Simulation summary

Formula  Case  Theory  Remark  Result
silicon-doped Hf₀.₅Zr₀.₅O₂, monoclinic P21/c polymorph, 6.25% cation-site doping  film constrained in plane to the (111) net of the polar phase, biaxially strained by +1%, own lowest-energy orientation, alloy modeled by one Hf₁₅Zr₁₅Si₂O₆₄ SQS  PBEsol  not checked against measurements; the monoclinic phase is strongly distorted  orientationally averaged static dielectric constant, clamped cell 27.0; static relative permittivity perpendicular to the film, strain fixed, long axis ~55° and twofold axis ~55° from the normal, normal in its acute angle 22.7; mean high-frequency relative permittivity 5.04; smallest principal component of the clamped static dielectric tensor 18.7; middle principal static relative permittivity at fixed strain 25.6; highest principal component of the static clamped-strain permittivity 36.5
antiparallel ZrSe₂ homobilayer with the stacking sequence AbC AcB  site letters run upward, cations lowercase and anions uppercase, external field D/ε0 measured along the upward surface normal, nuclei fixed  LDA  not checked against measurements; rough where the gap nearly closes  out-of-plane electronic polarisability per unit area over ε_0 (gradient of the potential step against field) 10.72 Å
a Ge dangling bond (backed by two Ge and one O) with P in place of the Ge near the interface of Al2O3 on Ge(001)  0.8 Å into the Ge from interface 1, the upper (001) face of Ge against Al2O3  HISS  one site in one model; one charge is only metastable; the same calculation in HSE06 missed its lab check  trap energy E_T − E_V for the 0/-1 transition, referenced to the Ge valence band 1.29 eV; trap energy E_T − E_V for the 0/-2 transition, referenced to the Ge valence band 0.99 eV
amorphous In-Zn oxide (In:Zn = 1:3)  In atom (neighbours O at 2.10, 2.15, 2.15, 2.16 and 2.22 Å; nearest metal Zn at 2.99 Å; 4.89 Å from the defect) at an O vacancy (charge +1; the missing O was bonded to 1 In and 3 Zn; nearest metals Zn at 2.0 Å, Zn at 2.2 Å, In at 2.4 Å, Zn at 2.8 Å and Zn at 3.4 Å)  LAK on r2SCAN geometries  not checked against measurements; a learned potential made the glass; it may ionize in a larger cell; the isotropic part lacks core polarization; this form is never the stable one in HSE06  ¹¹⁵In Fermi contact hyperfine coupling 50.2 MHz; smallest-magnitude principal value of the ¹¹⁵In hyperfine tensor 50.0 MHz; ¹¹⁵In A-tensor principal value (middle by absolute value) 50.1 MHz; ¹¹⁵In A-tensor principal value (largest by absolute value) 50.6 MHz
reaction Pt(CH2CHCH2)2(g) + SiH2I2(g) → PtSi(s) + 2 CH3CHCH2(g) + I2(g)  -  optB88-vdW//rev-vdW-DF2  this method missed its lab check, putting depositions too far uphill  reaction energy without zero-point or thermal corrections -2.00 eV; Gibbs reaction energy at 200 °C, all gases at 1 bar each -2.64 eV; Gibbs reaction energy at 300 °C, all gases at 1 bar each -2.79 eV; Gibbs reaction energy at 400 °C, all gases at 1 bar each -2.94 eV
oxygen in-diffusion at Pt(111)  O coverage 2.1 atoms/nm², from the most stable surface site to the most stable subsurface site up to 2.15 Å deep  rev-vdW-DF2  -  overall activation energy (no ZPE) 3.39 eV; zero-point energy (ZPE) contribution to the activation barrier -0.02 eV; rate prefactor ν at 300 °C 6.9e+12 s⁻¹
vacuum-separated HfO₂ (001) slab containing 8 cation planes and constructed from the tetragonal structure (space group P42/nmc)  2 O removed from each face of the 25 Å² slab cell with 2 F added for each one, indexed using cell edges of 3.6, 3.6 and 5.2 Å  r2SCAN+rVV10  not checked against measurements; the film left that phase as it relaxed, and what it became depends on the search  mean cation–anion bond length in cation layer 1 (numbered from the surface, average of the two faces) 2.144 Å; mean cation–anion bond length in cation layer 2 (numbered from the surface, average of the two faces) 2.131 Å; mean cation–anion bond length in cation layer 3 (numbered from the surface, average of the two faces) 2.155 Å; mean cation–anion bond length in cation layer 4 (numbered from the surface, average of the two faces) 2.147 Å
H-covered AlN(000-1)  reaction Ga(CH3)3(g) + H* → Ga(CH3)2* + CH4(g) (exchange with a surface group; the molecule's C atom bonds to the surface group's H atom, and the rest of the molecule stays on the surface) at a surface N atom, H on three top atoms in four, 1.00 nm² cell  ωB97M-V//r2SCAN+rVV10  not checked against measurements  forward reaction barrier from the adsorbed state 1.62 eV; apparent activation energy (TS relative to the separated reactants) -0.15 eV; barrier for the back reaction of the adsorbed products 0.80 eV